DFT results

1. HfTi2N3 [P4/nmm], neutral Ti on the Hf site, 48-atom simulation cell: DFT-HSE06 density of states within about 0.4 eV of the Fermi level 0.320 states/eV per atom
2. NiAu7 [Fm-3m], substitutional In on the Au site (next to 10 Au and 2 Ni), 1 of 28 replaced: r2SCAN+SOC density of states within about 0.4 eV of the Fermi level 0.416 states/eV per atom
3. L12 MnPt3 [Pm-3m], Nb substituting for Pt, 1 in 24: DFT-PBEsol density of states within about 0.4 eV of the Fermi level 0.750 states/eV per atom, spin polarisation near the Fermi level 28.88 %, largest spin moment on one atom 3.773 μB
4. CuGa4Al [I4/mcm]: OFR2 density of states within about 0.4 eV of the Fermi level 0.318 states/eV per atom
5. Hf3Pd12Ag [P4/mmm], neutral missing Pd atom (site 2 of 5), 32-atom simulation cell: DFT-PBEsol density of states within about 0.4 eV of the Fermi level 0.428 states/eV per atom
6. Sb10Se3 [R-3m]: HSE06+D3(BJ) density of states within about 0.4 eV of the Fermi level 0.105 states/eV per atom
7. NbMo11Al4 [Amm2]: r2SCAN+SOC density of states within about 0.4 eV of the Fermi level 0.397 states/eV per atom
8. V2GaB [R3m]: TPSS density of states within about 0.4 eV of the Fermi level 0.493 states/eV per atom
9. MoFeRh14 [P4/mmm]: r2SCAN+rVV10 (remark: doubtful) density of states within about 0.4 eV of the Fermi level 1.090 states/eV per atom, spin polarisation near the Fermi level 1.84 %, largest spin moment on one atom 3.415 μB
10. Hf7C3 [R-3m], neutral Hf vacancy (site 2 of 4), 30-atom cell: mTASK density of states within about 0.4 eV of the Fermi level 0.519 states/eV per atom
11. Sc3Pt2Sn3 [P31m], neutral Sc on the Sn site, 24-atom simulation cell: DFT-r2SCAN density of states within about 0.4 eV of the Fermi level 0.465 states/eV per atom
12. Rh4NiZnIn2 [P4/mmm], neutral missing In atom (site 1 of 2), 32-atom simulation cell: r2SCAN-L density of states within about 0.4 eV of the Fermi level 0.718 states/eV per atom, spin polarisation near the Fermi level -27.55 %, net spin moment of the cell 8.619 μB, largest spin moment on one atom 1.015 μB